Within GFN1-xTB (tight binding), GeSi4C4Sn (R3m, #160) (biaxially strained by +1.6% in the (0001) plane, cell otherwise fixed) is found to have a N(E) within ~0.2 eV of E_F of 0.087 states/eV per atom. Within LDA, Se (Pmma, #51) (biaxially strained by +0.75% in the (010) plane) is found to have a N(E) within ~0.2 eV of E_F of 0.513 states/eV per atom. Within r2SCAN, the copper gold oxide CuAuO2 (R-3m, #166) (at p = 6 GPa) is found to have a N(E) within ~0.2 eV of E_F of 0.291 states/eV per atom, an average Fermi velocity of 3.943 10⁵ m/s, a spin polarization near E_F of -4.83 % and a maximum local spin moment of 0.842 μ_B. the rhenium boride Re3B (Cmcm, #63) (at p = 3 GPa) was studied in r2SCAN, where its N(E) within ~0.2 eV of E_F equals 0.522 states/eV per atom. Within PBE, TiPt3Si3Ge (Pm, #6) is found to have a N(E) within ~0.2 eV of E_F of 0.555 states/eV per atom. Within PBEsol, the barium strontium niobium oxide BaSrNb2O6 (P4/mmm, #123) (at p = 5 GPa) is found to have a N(E) within ~0.2 eV of E_F of 0.242 states/eV per atom. Within PBE, rock-salt ScS (Fm-3m) is found to have a N(E) within ~0.2 eV of E_F of 0.544 states/eV per atom and an average Fermi velocity of 7.107 10⁵ m/s. Ga2NAs (P3m1, #156) (biaxially strained by +1.2% in the (0001) plane) was studied in r2SCAN, where its N(E) within ~0.2 eV of E_F equals 0.119 states/eV per atom. the gold indium oxide AuInO2 (P63/mmc, #194) (-2.4% axial strain in the [11-20] direction) was studied in LDA (remark: doubtful), where its N(E) within ~0.2 eV of E_F equals 0.067 states/eV per atom. Within rev-vdW-DF2, the iron zirconium silicide Fe2ZrSi2 (I4/mmm, #139) is found to have a N(E) within ~0.2 eV of E_F of 0.721 states/eV per atom. Within PBE, the barium palladium zinc arsenide BaPdZnAs2 (C2/m, #12) (biaxially strained by +0.8% in the (001) plane) is found to have a N(E) within ~0.2 eV of E_F of 0.471 states/eV per atom, an elastic strain energy of 0.768 meV atom⁻¹ and a mean biaxial stress (tension positive) of 0.876 GPa. the ruthenium nickel silicide RuNi2Si6 (I4/mmm, #139) was studied in PBE, where its N(E) within ~0.2 eV of E_F equals 0.305 states/eV per atom. Hf3Nb2N5 (R-3m) (-0.5% uniaxial strain along [1-100]) was studied in PBEsol, where its N(E) within ~0.2 eV of E_F equals 0.345 states/eV per atom, its elastic strain energy equals 0.326 meV atom⁻¹ and its uniaxial stress (tension positive) equals -1.882 GPa. the ruthenium niobium nitride Ru2Nb3N5 (R-3m, #166) was studied in r2SCAN+D3(BJ)-ATM, where its N(E) within ~0.2 eV of E_F equals 0.291 states/eV per atom. 1T-PtSe2 (P-3m1, #164) was studied in PBE+D3(BJ), where its N(E) within ~0.2 eV of E_F equals 0.245 states/eV per atom, its average Fermi velocity equals 4.600 10⁵ m/s, its Hill shear modulus equals 43.77 GPa, its isotropic Young's modulus in the Voigt–Reuss–Hill (VRH) scheme equals 108.8 GPa, its elastic tensor component C11 equals 192.5 GPa and its elastic tensor component C12 equals 61.77 GPa. Within RPBE, GaSbAs2 (P-4m2, #115) (constrained to the GaAlAs2 lattice) is found to have a N(E) within ~0.2 eV of E_F of 0.527 states/eV per atom and an average Fermi velocity of 6.191 10⁵ m/s.